First-principles data

Q: What does DFT (PBEsol) give for a molybdenum dopant on a phosphorus site in Ag₃PSe₄ (P4̄3n) (on 1 of 4 sublattice sites) (remark: doubtful: the moment doesn't fit the electron count, so bands are partly filled on this k-mesh)?
A: The net spin moment of the cell is 0.769 μB and the largest spin moment on one atom is 0.342 μB.

Q: What does DFT-LDA give for the (100) surface of Li₂InSbSe₄ (I4̄m2) (thickness t = 8.4 Å)?
A: The ionization energy is 4.91 eV.

Q: What does DFT-LDA give for the (110) surface of V₂WRh (P4/mmm) (thickness t = 8.6 Å) (remark: doubtful: it includes the strain energy of another functional's geometry)?
A: The surface energy is 3.04 J/m2.

Task: estimate the mBEEF result for KIrF₆ (R3̄m).
Answer: largest spin moment on one atom 1.311 μB

Q: What does r2SCAN+SOC give for Ag substituting for Cu in wurtzite-stannite Cu2ZnGeS4 (Pmn21) (1 in 8) (remark: doubtful: it includes the strain energy of another functional's geometry)?
A: The substitution energy is 0.53 eV.

Q: What does DFT (r2SCAN) give for a neutral silicon vacancy in CaRhNiSi₂ (I4̄m2) (supercell of 25 atoms)?
A: The density of states within about 0.4 eV of the Fermi level is 0.515 states/eV per atom.

Task: estimate the r2SCAN+rVV10 result for the (100) surface of Ti₄Mo (I4/m) (thickness t = 10.7 Å).
Answer: calculated band gap 0.00 eV

Q: What does PET-OMat-S (machine-learned potential) give for Ti₂Co₃NiGe₄ (C222)?
A: The shear modulus (Hill average) is 47.39 GPa, the Young's modulus (Hill average) is 128.5 GPa, the highest zone-centre vibration of the computed cell is 354.8 cm⁻¹, the Poisson's ratio (Hill average) is 0.355, the longitudinal speed of sound in a polycrystal is 5.367 km/s and the transverse speed of sound in a polycrystal is 2.541 km/s.

Q: What does hybrid DFT (HSE06) give for Bi8O8TeS3 (C2/m)?
A: The calculated band gap is 0.84 eV.

Task: estimate the BEEF-vdW result for the (110) surface of MgAgCl₃ (P2₁/m) (thickness t = 13.1 Å) (remark: doubtful: it includes the strain energy of another functional's geometry).
Answer: surface energy 0.23 J/m2

Task: estimate the hybrid DFT (HSE06) result for Ca₃Pd₂In₃Ge (P31m).
Answer: density of states within about 0.4 eV of the Fermi level 0.326 states/eV per atom

Task: estimate the hybrid DFT (HSE06) result for Pd2CoNi3Sn8 (P1).
Answer: volume 18.5 Å³/atom

Task: estimate the DFT (r2SCAN) result for a neutral rhodium antisite on the magnesium site (site 2 of 2) in Mg₂FeRh₄Ge (P4/mmm) (supercell of 32 atoms).
Answer: density of states within about 0.4 eV of the Fermi level 0.341 states/eV per atom, spin polarisation near the Fermi level -15.98 %, net spin moment of the cell 20.5 μB and largest spin moment on one atom 3.556 μB

Task: estimate the hybrid DFT (HSE06) result for Y₄PtIn₃ (P4/mmm) (remark: doubtful: it includes the strain energy of another functional's geometry).
Answer: formation energy -0.79 eV/atom

Q: What does DFT (r2SCAN) give for a phosphorus dopant on a carbon site in Sc₈C₂N₃ (C2/m) (on 1 of 4 sublattice sites)?
A: The lattice constant a is 11.46 Å, the lattice constant b is 6.618 Å, the lattice constant c is 5.667 Å, the mean distance from the doped site to its 6 nearest neighbours is 2.464 Å and the change in volume per atom is 3.520 %.

Q: What does r2SCAN+rVV10 give for Si substituting for Ga in Mn2CoGa (F-43m) (1 in 8)?
A: The density of states within about 0.4 eV of the Fermi level is 0.345 states/eV per atom, the spin polarisation near the Fermi level is 22.25 %, the net spin moment of the cell is 65 μB and the largest spin moment on one atom is 3.607 μB.

Task: estimate the SG4 result for the (100) surface of AgCd₂AlO₄ (I4̄2m) (thickness t = 12.6 Å).
Answer: ionization energy 6.30 eV

Task: estimate the hybrid DFT (HSE06) result for the (112̄0) surface of Y₄PtZn₂Al (R3̄m) (thickness t = 9.9 Å).
Answer: density of states within about 0.2 eV of the Fermi level 0.603 states/eV per atom

Q: What does PBEsol+DMFT give for the (101̄0) surface of C14 TiZn₂ (P6₃/mmc) (thickness t = 4.3 Å)?
A: The largest lasting moment of a d shell in the paramagnet is 0.847 μB, the largest instantaneous moment of a d shell is 1.914 μB and the mass enhancement of the quasiparticles is 1.677.

Task: estimate the DFT (r2SCAN) result for the (010) surface of Hg₃STe₂ (Cmc2₁) (thickness t = 7.7 Å).
Answer: calculated band gap 0.98 eV

Task: estimate the DFT (PBEsol) result for ordered Ba₀.₈Ca₀.₂Te (R3̄m).
Answer: formation energy -1.75 eV/atom

Q: What does rev-vdW-DF2 give for ordered Hf₀.₅Ti₀.₅N (P6₃/mmc)?
A: The density of states within about 0.4 eV of the Fermi level is 0.137 states/eV per atom.

Q: What does r2SCAN+rVV10 give for a neutral cadmium vacancy (site 1 of 3) in ordered Cd₀.₇₅Zn₀.₂₅S (R3m) (supercell of 32 atoms) (remark: doubtful: the moment doesn't fit the electron count, so bands are partly filled on this k-mesh)?
A: The net spin moment of the cell is 1.576 μB and the largest spin moment on one atom is 0.358 μB.

Q: What does HISS give for a (010) thin film of Sc₂Ni₂Zn (thickness ≈ 8 Å, indices referred to the ordered cell)?
A: The calculated band gap is 0.00 eV.